Experiment gives CoLaO3 (R-3c) a band gap of 0.3 eV. According to r2SCANh, triclinic CoLaO3 [P-1, #2] has a calculated VBM–CBM gap of 1.79 eV.

At the r²SCAN level, the (101) surface of Sn4Ge [Imma] shows a surface energy per unit area of 0.77 J m⁻².

At the r2SCAN+rVV10 level, TiO(NO3)2 [P-3] shows a calculated Eg (direct) of 1.80 eV.

At the r²SCAN level, monoclinic IrBaTe3 [C2/c, #15] shows a calculated VBM–CBM gap of 0.00 eV.

At the r²SCAN level, hexagonal Ir2Sc2FeNa3O9 [P-6m2, #187] shows a V/N of 11.3 Å3/atom.

According to HSE, RhVO4 [Pnc2] has a calculated VBM–CBM gap of 1.30 eV.

According to r²SCAN, tetragonal Pd13Co2Ti3Hf2 [P4/mmm, #123] (remark: the magnetic order is undecided) has a net magnetization of 0.06 Bohr magnetons per atom.

According to HSE, orthorhombic LiO2 [Cccm, #66] has a calculated Eg (direct) of 2.90 eV, a mass per unit volume of 1.73 g/cm³ and an E_hull (compound itself excluded from the hull) of 57 meV atom⁻¹.

At the r2SCAN+U level, monoclinic FeMgCuO3 [C2/m, #12] shows a net magnetization of 0.00 Bohr magnetons per atom.

According to UppASD on a fit to orders in HSE06, Sr3Fe2O5 [Cmmm] has a Néel temperature used in the spin-dynamics simulation of 306 K and a linewidth of the highest-frequency magnons at 300 K of 2.5 THz.

According to r²SCAN, monoclinic Sr3O6S [P21/m, #11] has a heat of formation of -2.60 eV atom⁻¹.

According to r2SCAN+U, NiF3 [C2/c] has a net magnetization of 0.25 Bohr magnetons per atom.

At the r²SCAN level, tetragonal AgPd3Ni2 [P4/mmm, #123] shows a mass per unit volume of 10.80 g/cm³, an E_hull (compound itself excluded from the hull) of 45 meV atom⁻¹, an atomization energy per atom of 4.07 eV atom⁻¹ and a D(EF) of 1.01 per eV per atom.

At the r2SCAN+rVV10 level, KSbN2 [I-42d] shows a heat of formation of 0.03 eV atom⁻¹.

At the r²SCAN level, VFeP [Pnma] shows a net magnetization of 0.00 Bohr magnetons per atom.

According to r2SCAN+rVV10, triclinic LaHfO6As [P-1, #2] has a calculated VBM–CBM gap of 4.25 eV.